Calculated properties

crystal & space group & system & functional & remark & result \\
\hline
gaseous SiH3(NiPr2) & - & name: (diisopropylamino)silane (DIPAS) & binary-encounter-Bethe (BEB) theory on G0W0 levels//ωB97X-D3(BJ) & not checked against measurements & electron energy at the peak of the ionization cross section 71 eV \\
clean Re(0001) & - & ordered monolayer of the amine C6H7N (R-NH2 → RNH2*, R = phenyl) & optB88-vdW on rev-vdW-DF2 geometries & not checked against measurements; a small difference, which magnifies errors; at one density or more, not every molecule is bonded to the surface; at one density or more, a ring has leant over, and binds through its carbons & reaction energy per added molecule (on going from 3.81 to 4.36 per nm², negative if favourable) -0.9 eV \\
Pb-doped InAs (F-43m, 2.8×10²⁰ cm⁻³, 1.56% of In sites substituted) & - & periodic array of neutral dopants, at the undoped r2SCAN+rVV10 lattice, no spin-orbit coupling & LAK on r2SCAN geometries & not checked against measurements; dopant states pin the Fermi level, so the carrier count is an estimate & shift on doping of the lowest level into which the conduction band edge splits (majority spin) -0.191 eV; spectral weight of the lowest level into which the conduction band edge splits (majority spin) 69 %; shift on doping of the second-lowest level into which the conduction band edge splits (majority spin) 0.293 eV; spectral weight of the second-lowest level into which the conduction band edge splits (majority spin) 30 % \\
reaction MoCp2* → Mo(cyclo[CCHCHCHCH])(Cp)* + H* on Si-terminated hexagonal MoSi2(10-11) & - & - & optB88-vdW//rev-vdW-DF2 & the same calculation in rev-vdW-DF2 missed its lab check; the surface itself rearranges; a lower path, on which other bonds change too, may exist; a much lower path may exist & activation barrier from the adsorbed reactant 1.57 eV \\
a single P adatom on Pd(111) & - & - & r2SCAN+rVV10 & this method missed its lab check on barriers; the slab's magnetism may be an artefact & hopping diffusion barrier in the easiest direction 0.291 eV \\
vitreous Al2SiO5 & - & reaction Al-O + NH3 → Al-NH2 + H-O of one molecule with one Al-O bond, at one 1.8 Å bond picked as typical, with the attacked Al bonded to 4 O, and the leaving O to 3 Al at angles of 123° and 127° to the bond & r2SCAN+rVV10 & this method missed its lab check on reaction energies; a learned potential made the glass; other bonds change too; the search is unsure in glasses with a metal; the attacked bond doesn't fully break & reaction energy (from the free gas and the empty glass, negative if favourable) 2.30 eV \\
otherwise H-covered (000-1) surface of 4H-SiC & - & reaction PH3(g) → PH2* + H* (dissociative adsorption) at two neighbouring top atoms (bare C and bare C), 0.98 nm² cell & RPBE//r2SCAN+rVV10 & r2SCAN+rVV10 missed its lab check on barriers; a spin crossing wasn't calculated & activation barrier (from the adsorbed state) 0.00 eV; transition-state energy (relative to the separated reactants) -0.97 eV; reverse barrier 2.30 eV \\
SiH3SiH2 on Si-terminated TaSi2(10-12) with a preadsorbed N(CH3)2 density of 3.9 × 10¹⁴ cm⁻² & - & 1.53 nm² cell & RPBE//rev-vdW-DF2 & the same calculation in rev-vdW-DF2 missed its lab check on clean surfaces; the surface itself rearranges; an adsorbed state may be short-lived & formation energy (against SiH4(g) and H2(g)) 0.36 eV; change in adsorption energy from the clean surface (positive if weaker) 0.81 eV \\
rearranged form of bare β-Ga2O3(010), then modified (O replaced by 2 Cl: 0.7 per nm²) & - & recoil ejection of Cl from the surface, kick along the outward normal to the Cl atom, which has 2 Cl-Ga bonds to the surface and is outermost, 1.37 nm² cell at 0 K, one trajectory after a recoil of 5.854 eV & r2SCAN molecular dynamics & - & magnetic moment within the Cl's atomic spheres (at 98.21 fs) 0.32 μB \\
Co_i in amorphous Y2Si2O7 & - & charge 0, mean over cells' lowest sites & HSE06 on r2SCAN geometries & not checked against measurements; a learned potential made the glass; the glass settled further in some cells & solution energy (against a free Co atom) -0.79 eV \\
amorphous In-Ga oxide (In:Ga = 1:1) & - & Ga atom (bonded to 5 O at 1.83 to 2.10 Å), defect-free, quenched sample 6 & r2SCAN with semicore states & such values missed their lab check; a learned potential made the glass; the sign means little, as η is near 1 & quadrupole coupling C_Q of ⁷¹Ga 25.4 MHz \\
gas-phase reaction WH(O)Cl3 + H2 → WH2(O)Cl2 + HCl & - & - & PW6B95-D3(BJ)//ωB97X-D3(BJ) & the same calculation in ωB97M-V missed its lab check on transition metals' reaction enthalpies & reaction enthalpy at 298 K 65.1 kJ/mol \\
bare Cu(111) & - & C atom (bonded to 3 F and I) of intact adsorbed CF3I, coverage 1.14 per nm² & r2SCAN ΔSCF on r2SCAN+rVV10 geometries & its lab check passed, but had no case like this & core-level C 1s binding energy (from the Fermi level, calibrated to one measured line) 289.54 eV \\
cassiterite (SnO2) & - & Ir substitutional on Sn (Ir_Sn), charge +1, spin 1, about D2h symmetry, nucleus: Sn with 6 O at 2.06 to 2.08 Å, 5.87 Å from the atom with the most spin, mean of 4 alike & HSE06 & the isotropic part lacks core polarization & isotropic ¹¹⁹Sn hyperfine coupling a 2.85 MHz; axial ¹¹⁹Sn hyperfine coupling b (A∥ = a + 2b) -0.33 MHz \\
C2* → 2 C* on the Al-terminated NiAl(100) surface & - & - & harmonic transition-state theory on rev-vdW-DF2 & this method missed its lab check on barriers; the saddle has no imaginary mode on a rigid slab & log10 of the forward rate constant in s⁻¹ (200 °C) -8.1; log10 of the forward rate constant in s⁻¹ (300 °C) -4.4; log10 of the forward rate constant in s⁻¹ (400 °C) -1.7; log10 of the backward rate constant in s⁻¹ (300 °C, per site at unit coverages) -14.0 \\
cubic Y2O3 & Ia-3 & N on O's site, charge +4, C1 symmetry, local vibrational mode: the highest of 3 & HSE06 at r2SCAN's lattice & its lab check passed, but had no case like this & harmonic wavenumber 1148 cm-1 \\
a regular Hf-O bond near the interface of amorphous HfO2 on monolayer WS2 & - & 2.2 Å into the amorphous HfO2 from interface 1, total charge 0, reaction: Hf-O + HF → Hf-F + H-O & HSE06+D3(BJ) & one path at one site in one model; a doubtful saddle; no saddle lies above both ends; not checked against measurements & reverse barrier 1.31 eV \\
Mg and Sn co-doped wurtzite GaN (16.7% and 16.7% of cation sites, respectively) & - & stress-free, one quasi-random Ga32Mg8Sn8N48 cell & r2SCAN+rVV10 & not checked against measurements & longitudinal sound speed along c at open circuit 7.53 km/s \\
AlClI3 on the Al-terminated (110) surface of D0₂₃ ZrAl3 & - & - & rev-vdW-DF2 & some starts fell apart, so it may be short-lived & net Bader charge on the adsorbate -0.76 e; work function change on adsorption (one adsorbate per 1.47 nm²) 0.51 eV; highest harmonic wavenumber of the adsorbate 511 cm-1 \\
the reaction HCOOH* → HCO* + OH* on Rh(211) precovered with 1.7 acac per nm² & - & 1.78 nm² cell, acac: acetylacetonate & RPBE//rev-vdW-DF2 & not checked against measurements & reaction energy (each species adsorbed separately) -0.50 eV \\
the reaction Cu(hfac)2* → Cu(hfac)* + hfac* on Al/Cu-terminated η2-CuAl(001) (axes b < c < a) & - & hfac: hexafluoroacetylacetonate & harmonic transition-state theory on r2SCAN+rVV10//rev-vdW-DF2 & the same calculation in rev-vdW-DF2 missed its lab check on barriers; it probably has a faster way to split; an earlier saddle may be higher & log10 of the forward rate constant in s⁻¹ (200 °C) 7.2; log10 of the forward rate constant in s⁻¹ (300 °C) 8.2; log10 of the forward rate constant in s⁻¹ (400 °C) 8.9; log10 of the backward rate constant in s⁻¹ (300 °C, per site at unit coverages) -3.1; log10 of the reaction probability per collision from the gas (300 °C) 0.0 \\
ML NbOI2 (NbOI2 structure) & - & at -1% biaxial strain, relaxed from a polar start & r2SCAN+rVV10 & this method missed its lab check & polar displacement of the metals along the metal-oxygen chain axis 0.048 Å \\
non-crystalline In–Ga–Zn oxide with [In]:[Ga]:[Zn] = 3:1:2 & - & O atom (bonded to 2 In, 1 Ga and 1 Zn; to 3 In and 1 Ga without the defect; 2.16 Å from the defect) at an O vacancy with one H 3.6 Å away (charge -1; as H on metal; the missing O was bonded to 3 In and 1 Ga; the metals nearest to the vacant site are Zn at 1.5 Å, Ga at 1.6 Å, In at 2.5 Å, Zn at 2.8 Å and Zn at 3.5 Å) & r2SCAN & such values missed their lab check; a learned potential made the glass; it may ionize in a larger cell; metals trap two of the electrons, and in HSE06 such forms are almost never as stable as charge +1 & quadrupole coupling C_Q of ¹⁷O 3.54 MHz; field-gradient asymmetry η 0.52 \\
(001) SnF4 surface & - & ligand transfer F* + TiCl4 → Cl* + TiFCl3, which hands Cl to a top Sn atom (originally bonded to 6 F; already with 1 Cl in place of as many F), 1.65 nm² cell & RPBE//r2SCAN+rVV10 & not checked against measurements; the product has a lower form & reaction energy (from the separated reactants to the separated products) 0.76 eV; desorption energy of the gaseous product 0.00 eV \\